crystal & symmetry & system & functional & D(E) averaged from about 0.4 eV below to about 0.4 eV above E$_{F}$ [states/eV per atom] & degree of spin polarisation around E$_{F}$ [%] & maximum atom-resolved spin moment [Bohr magnetons] \\
\hline
Mn$_{2}$CoNi & Pmmm & +0.75% biaxial strain in the (100) plane & PBEsol & 1.323 & -8.49 & 2.574 \\